DFT results

Formula & Space group & System & Method & Remark & Result \\
\hline
reaction Ru(cymene)(chd)* → Ru(chd)* + cymene* on Ru(0001) precovered with 5.0 H per nm² & - & 1.59 nm² cell, chd: 1,3-cyclohexadiene, cymene: p-cymene & RPBE//rev-vdW-DF2 & the search may have missed a lower arrangement of the layer; the clean surface's value is doubtful; DFT didn't follow the whole path & ΔETS relative to the clean surface (gas-phase reference for both) 0.09 eV \\
otherwise H-covered Si(110) & - & reaction Si2H6(g) → Si2H5* + H* (dissociative adsorption) at two top atoms that face each other across a trough (bare Si and bare Si), 1.25 nm² cell & r2SCAN+rVV10 & not checked against measurements & energy of adsorption before reaction, with negative values for bound states -0.26 eV; E_rxn (product vs. separated reactants) -2.46 eV \\
parallel bilayer of H-WTe2 on ZrS2 in AbC BcB stacking & - & sites lettered from the bottom, anions in capitals, strained to a common lattice & DFT (LDA) & not checked against measurements; rough, as the gap is nearly or fully closed & energy relative to AbC AbA stacking 28.39 meV per unit cell; vertical distance between the nearest atomic planes of adjacent layers 3.086 Å; electrostatic potential jump from the vacuum below to the vacuum above 568.8 mV; wavenumber of the rigid-layer shear mode 14.8 cm⁻¹; interlayer breathing frequency ωLB in the rigid-layer model 34.9 cm⁻¹ \\
gaseous BMe2(tBu) & - & name: (tert-butyl)dimethylborane & ωB97M-V without VV10//ωB97X-D3(BJ) & not checked against measurements & mean static electronic polarizability volume α′ 13.4 Å^3 \\
Ge (germanium) & Fd-3m & N substituting for Ge at an intrinsic stacking fault (ISF) on (111), charge +1 & HSE06 on r2SCAN geometries (VASP) & not checked against measurements & E_seg at the site nearest the fault plane, negative for binding -0.026 eV; segregation energy to the near-fault site favored by r2SCAN, though not by this method, with negative values indicating binding -0.019 eV \\
AlN (aluminum nitride) & - & yttrium–zirconium defect pair (Y_Al–Zr_Al), in its lowest form at each charge & hybrid DFT (HSE06) & not checked against measurements & ΔE_form at ε_vol = -1.5% (hydrostatic), q = -1, EF at VBM 455 meV; ΔE_form at ε_vol = +1.5% (hydrostatic), q = -1, EF at VBM -445 meV; formation enthalpy change of the defect in charge state -1 with -2% equibiaxial strain in the (001) plane, Fermi energy at the valence-band edge 1464 meV; formation enthalpy change of the defect in charge state -1 with +2% equibiaxial strain in the (001) plane, Fermi energy at the valence-band edge -1447 meV; strain-induced shift in formation energy for the lowest-energy defect orientation, uniaxial stress along [100], -1% strain, q = -1, EF = E_VBM 253 meV; strain-induced shift in formation energy for the lowest-energy defect orientation, uniaxial stress along [100], +1% strain, q = -1, EF = E_VBM -278 meV \\
MgO & Fm-3m & interstitial Cr, in the lowest form on its migration path & hybrid DFT (HSE06) & the supercell may bias an open shell's anisotropy; not checked against measurements & lowest principal value of the force dipole tensor at defect charge q = +1, Fermi level at the top of the valence band (positive when it dilates the crystal) 19.3 eV; intermediate principal component of the defect elastic dipole in charge state +1, Fermi energy at the valence-band maximum, positive for a defect that expands the host 33.5 eV; P1 in the +1 charge state for EF = Ev (elastic dipole principal values ordered P1 ≥ P2 ≥ P3, positive for dilatation of the crystal) 34.7 eV \\
the reaction Ti(CH3CH(CH3)O)2* + H* → Ti(CH3CH(CH3)O)* + CH3CH(CH3)OH* on Si/Ti-terminated C54-TiSi2(131) (axes a < b < c) & - & - & harmonic transition-state theory on rev-vdW-DF2 & this method missed its lab check on barriers; no saddle was found on the path & log10 of the forward rate coefficient in s⁻¹ per surface site at 200 °C, for unit coverages of the reactants -10.6; log10 of the forward rate coefficient in s⁻¹ per surface site at 300 °C, for unit coverages of the reactants -6.3; log10 of the forward rate coefficient in s⁻¹ per surface site at 400 °C, for unit coverages of the reactants -3.2; log₁₀(k_−1/s⁻¹), reverse step, per site with θ = 1 for each reacting adsorbate, T = 300 °C 9.2 \\
O vacancy with added F near the amorphous Al2O3/amorphous SiO2 interface & - & 0.5 Å into the amorphous SiO2 from interface 1 & hybrid DFT (HSE06) & one site in one model; a lower state of another sort isn't counted; includes a wider rearrangement of the stack; not checked against measurements & energy released on binding a free F atom, with the Fermi level at the valence-band maximum of amorphous Al2O3 4.53 eV \\
bare Ir(111) substrate & - & ordered monolayer of the phosphonic acid C8H19O3P (R-PO(OH)2 → RPO3* + H2, R = octyl), 5.24 molecules per nm², 1 per cell & BEEF-vdW on rev-vdW-DF2 geometries & not checked against measurements & Φ_bare 5.72 eV \\
product-complex minimum on the gas-phase potential energy surface for the protolysis Rh(CH2CHCH2)(CO)2 + PH3 → Rh(PH2)(CO)2 + CH3CHCH2 & - & singlet & PBE0-D3(BJ)//ωB97X-D3(BJ) & not checked against measurements & enthalpy relative to the separated reactants at 298 K -44.7 kJ mol⁻¹ \\
Zn in place of Si near the interface of amorphous SiO2 atop amorphous InGaZnO4 in model 2 & - & 1.9 Å into the amorphous SiO2 from interface 2, at a site bonded to 4 O & HISS & one site in one model; a metastable level in HSE06; includes a wider rearrangement of the stack; not converged with the cell's size; the same calculation in HSE06 missed its lab check & defect level (-1/-2) above EV of a-InGaZnO4 1.89 eV \\
a-In2O3 & - & O atom (bonded to 3 In; 3.06 Å from the defect) at an O vacancy holding one H (charge +1; as H on metal; the missing O was bonded to 4 In; nearest metals In at 2.3 Å, In at 2.4 Å, In at 2.5 Å, In at 2.6 Å and In at 3.5 Å) & DFT (r2SCAN) & not checked against measurements; a learned potential made the glass; without the cell's charged background, about 0.2 eV higher per unit of positive charge; with the core hole its sign may differ & O 1s binding energy shift in the initial-state approximation, relative to the O mean in the pristine film -0.28 eV; initial-state O 1s core-level shift (CLS) from the same atom's binding energy in the pristine structure -0.06 eV \\
monoclinic hafnia & P21/c & carbon–lanthanum defect pair (C_O–La_Hf), on the O site with 4 Hf neighbours at a mean 2.20 Å, net spin 0 μB at charge -1 and 1 μB at charge -2, in a metastable form at charge -1 & hybrid DFT (HSE06) & a lower electronic state was found; the host also self-traps holes; such energies were too low in their lab check & vertical emission energy for radiative capture of a hole by the defect in charge state -2 1.82 eV; E_opt (vertical), hole photoionization to the valence band from charge -1 3.53 eV \\
perovskite-type KNbO3 & - & (110) film at -2% biaxial strain, space group Amm2 & r2SCAN+rVV10 & not checked against measurements & O character of the VBM 1; normalised weight w_Nb at the conduction band edge 0.88; normalised weight w_O at the conduction band edge 0.10 \\
BN & F-43m & Mg on B's site next to interstitial H, charge -1, spin 1/2, about C3v symmetry, nucleus: N with 4 B at 1.54 to 1.57 Å, 3.17 Å from the atom with the most spin, mean of 3 alike & hybrid DFT (HSE06) & this charge is never the stable one & integrated p spin density inside the atomic PAW sphere 0.006 electrons \\
alpha-quartz GeO2 & P3121 & N on O's site next to interstitial H, charge +1, spin 1/2, about C1 symmetry, nucleus: O with 2 Ge at 1.74 to 1.75 Å, 3.16 Å from the atom with the most spin & PBEsol on HSE06 geometries & - & ¹⁷O isotropic hyperfine coupling constant -0.92 MHz; uniaxial hyperfine constant b of the oxygen-17 nucleus (A∥ = a + 2b) -4.19 MHz; electric quadrupole interaction constant eQV_zz/h of O-17 -7.02 MHz; atomic spin population (Voronoi partitioning) 0.025 electrons \\
GeTe (germanium telluride) & R3m & polar rhombohedral structure, in compression along [0001], other stresses relaxed & DFT (r2SCAN) & - & relative volume change at 0.8% compressive strain -0.6 %; relative volume change at 2% compressive strain -1.4 %; relative volume change at 4% compressive strain -2.7 %; relative volume change at 6% compressive strain -4.0 % \\
CdTe (cadmium telluride) & - & chlorine–hydrogen defect pair (Cl_Te–H_i), charge 0, Cs symmetry, atom: the defect's H, with 2 Cd as neighbours & DFT (r2SCAN) & - & ωE (stiffest axis, all other atoms clamped) 1436 cm⁻¹; ν̃_E (intermediate-stiffness axis, all other atoms fixed) 632 cm⁻¹; Einstein wavenumber along the softest principal axis (all other atoms fixed) 445 cm⁻¹ \\
near-interface Si vacancy bearing 3 H atoms in the HfSiO4/Si(001) stack & - & 3.1 Å into the Si from interface 1, the upper (001) face of Si against HfSiO4 & HISS & one site in one model; the same calculation in HSE06 missed its lab check & thermodynamic transition level ε(+1/0) relative to the Si valence band maximum 0.36 eV; thermodynamic transition level ε(0/-1) relative to the Si valence band maximum 1.27 eV \\
free-standing wurtzite (P6_3mc) GaN(0001) slab with 6 cation layers & - & 2×2 cell, with 1 × (OH⁻ added on the positive face and H⁺ added on the negative face) per 35 Å² cell & r2SCAN+rVV10 & not checked against measurements; without spin, though a triplet is lower in r2SCAN+rVV10; it may have no barrier to the lower form; only metastable & average bond length d_avg in cation layer 1 counted from the face on the positive side of the polarization 1.951 Å; average bond length d_avg in cation layer 2 counted from the face on the positive side of the polarization 1.940 Å; average bond length d_avg in cation layer 3 counted from the face on the positive side of the polarization 1.943 Å; average bond length d_avg in cation layer 4 counted from the face on the positive side of the polarization 1.943 Å; average bond length d_avg in cation layer 5 counted from the face on the positive side of the polarization 1.939 Å; average bond length d_avg in cation layer 6 counted from the face on the positive side of the polarization 1.911 Å \\
Si2N2O (disilicon dinitride oxide) & - & primary knock-on oxygen atom, sinoite structure, axes c < b < a, bonded to 2 Si, 200-atom cell at 0 K, kicked about 3° off [100], 18° from pointing at a bonded neighbour, on a line that passes 0.5 Å from the Si atom 1.6 Å ahead, one trajectory after a recoil of 35.7 eV & r2SCAN molecular dynamics & - & number of N lattice sites left unoccupied 0.00; number of O lattice sites left unoccupied 1; number of Si lattice sites left unoccupied 0.00; total number of atoms left in interstitial, off-lattice or antisite positions 1; number of same-species replacements 0.00; distance between the initial and final positions of the primary knock-on atom (PKA) 2.8 Å \\
ordered Ga0.75Al0.25P & P-43m & vanadium substituting for aluminum, an ordered alloy & hybrid DFT (HSE06) & this method missed its lab check on levels & zero-phonon transition energy for hole capture by the q = -1 defect 1.73 eV; E_rel (h⁺ capture at q = -1) 0.19 eV; mean energy of the phonons coupled to hole capture by a centre of charge -1 31 meV; lower bound on the Huang–Rhys factor S for hole capture in charge state -1 6.0; classical nonradiative hole-trapping barrier (defect charge -1 before capture) 3.18 eV; PL peak position for radiative hole capture by the -1 charge state 1.54 eV \\
5-layer stack of H-MoTe2 in AbA BcB CaC AbA CaC stacking & - & sites lettered from the bottom, anions in capitals & optB86b-vdW & not checked against measurements & average electrostatic potential at the atoms of layer 2 relative to those of layer 1 (layers numbered from the bottom) -47.0 mV; average electrostatic potential at the atoms of layer 3 relative to those of layer 2 (layers numbered from the bottom) -57.6 mV; average electrostatic potential at the atoms of layer 4 relative to those of layer 3 (layers numbered from the bottom) -53.1 mV; average electrostatic potential at the atoms of layer 5 relative to those of layer 4 (layers numbered from the bottom) 42.4 mV \\